{"compound": "trigonal Hg1 Mg1 S3 Zn1", "space_group": "P3m1", "method": "WC", "conduction-band effective mass [m_e]": 0.12}
{"compound": "KRhSe2", "space_group": "R-3m", "system": "-2% uniaxial strain along [0001]", "method": "HSE", "conduction-band effective mass [m_e]": 0.32}
{"compound": "cubic Ca3 O6 W1", "space_group": "Fm-3m", "system": "under an applied pressure of 3 GPa", "method": "GGA-PBEsol", "remark": "doubtful", "conduction-band effective mass [m_e]": 0.82}
{"compound": "Pb2TiO4", "space_group": "I4/mmm", "method": "GGA-PBEsol", "remark": "doubtful", "conduction-band effective mass [m_e]": 0.66}
{"compound": "kyanite (Al2SiO5)", "space_group": "P-1", "system": "uniaxial strain ∥ [100]: -0.8%", "method": "r²SCAN", "conduction-band effective mass [m_e]": 0.42}
{"compound": "tetragonal C2 Mg1", "space_group": "P42/mnm", "system": "(110) plane strained biaxially by +1.5%, remaining dimensions unchanged", "method": "mTASK", "conduction-band effective mass [m_e]": 0.42}
{"compound": "tetragonal ordered Sc0.6Ga0.4N", "space_group": "I-4m2", "system": "-2.4% biaxial strain parallel to (001)", "method": "r²SCAN", "conduction-band effective mass [m_e]": 0.90}
{"compound": "tetragonal Bi1 Ga1 Pt2 Zr2", "space_group": "I-42d", "system": "+2% biaxial strain parallel to (110)", "method": "r²SCAN+D3(BJ)-ATM", "conduction-band effective mass [m_e]": 0.82}
{"compound": "Y2C3N6", "space_group": "C2/m", "system": "+2% uniaxial strain along [010], other dimensions held", "method": "r²SCAN", "conduction-band effective mass [m_e]": 0.80}
{"compound": "ordered GeSe0.5Te0.5", "system": "nanosheet, +3% uniaxial strain along the shortest lattice vector, other dimensions fixed", "method": "GLLB-SC", "conduction-band effective mass [m_e]": 0.12}
{"compound": "orthorhombic Cu2 S2 Se2 Si1 Zn1", "space_group": "Fmm2", "method": "HSE", "conduction-band effective mass [m_e]": 0.20}
{"compound": "NiPS3", "space_group": "C2/m", "system": "+1% uniaxial strain along [100]", "method": "rev-vdW-DF2", "remark": "doubtful", "conduction-band effective mass [m_e]": 1.24}
{"compound": "triclinic C20H20S2", "space_group": "P-1", "system": "under an applied pressure of 1 GPa", "method": "rVV10", "conduction-band effective mass [m_e]": 2.22}
{"compound": "Hg2SiTe4", "space_group": "I-42m", "method": "r²SCAN", "conduction-band effective mass [m_e]": 0.12}
{"compound": "trigonal Hg1 Pb1 Se3 Zn1", "space_group": "P3m1", "method": "r²SCAN", "conduction-band effective mass [m_e]": 0.15}
{"compound": "trigonal Bi1 I6 K1 Mg1", "space_group": "P312", "system": "+1% biaxial strain parallel to (0001)", "method": "r²SCAN+rVV10", "conduction-band effective mass [m_e]": 0.91}